Calculated properties

r²SCAN+rVV10 run on orthorhombic NH4NaSO4·2H2O in #19 finished: distance between the nearest hydrogen and oxygen atoms = 0.97 Å, distance between the nearest nitrogen and hydrogen atoms = 1.03 Å, distance between the nearest sulfur and oxygen atoms = 1.47 Å, distance between the nearest sodium and oxygen atoms = 2.32 Å
r²SCAN+rVV10 run on monoclinic Al1 In1 Se3 in #12 finished: distance between the nearest aluminum and selenium atoms = 2.34 Å, distance between the nearest indium and selenium atoms = 2.63 Å
r²SCAN+U run on cubic SrVO3 finished: distance between the nearest vanadium and oxygen atoms = 1.92 Å, distance between the nearest strontium and oxygen atoms = 2.72 Å
r²SCAN+rVV10 run on orthorhombic C1 Y3 in #71 finished: distance between the nearest yttrium and carbon atoms = 2.47 Å
r²SCAN+U+rVV10 run on orthorhombic F4 V1 in #53 finished: distance between the nearest vanadium and fluorine atoms = 1.73 Å
r²SCAN+rVV10 run on orthorhombic C1 Co1 Y2 in #71 finished: distance between the nearest cobalt and carbon atoms = 1.82 Å, distance between the nearest yttrium and carbon atoms = 2.44 Å
r2SCAN meta-GGA run on brownmillerite Sr2In2O5 in Ima2 finished: distance between the nearest indium and oxygen atoms = 2.03 Å, distance between the nearest strontium and oxygen atoms = 2.48 Å
r2SCAN meta-GGA run on rhombohedral Ca1 Fe2 O24 P6 Ti2 in #146 finished: distance between the nearest phosphorus and oxygen atoms = 1.51 Å, distance between the nearest iron and oxygen atoms = 1.85 Å, distance between the nearest titanium and oxygen atoms = 1.87 Å, distance between the nearest calcium and oxygen atoms = 2.37 Å
r²SCAN+U run on NiSeO3 in Pnma finished: distance between the nearest selenium and oxygen atoms = 1.72 Å, distance between the nearest nickel and oxygen atoms = 2.07 Å
r²SCAN+U+rVV10 run on Co(HSeO3)2·2H2O in P21/c finished: distance between the nearest hydrogen and oxygen atoms = 0.98 Å, distance between the nearest selenium and oxygen atoms = 1.68 Å, distance between the nearest cobalt and oxygen atoms = 2.05 Å
r²SCAN+rVV10 run on monoclinic Bi4 Ni1 Pt1 in #10 finished: distance between the nearest nickel and bismuth atoms = 2.62 Å, distance between the nearest platinum and bismuth atoms = 2.76 Å
r²SCAN+U run on cubic Nb1 O7 V2 in #205 finished: distance between the nearest vanadium and oxygen atoms = 1.72 Å, distance between the nearest niobium and oxygen atoms = 1.98 Å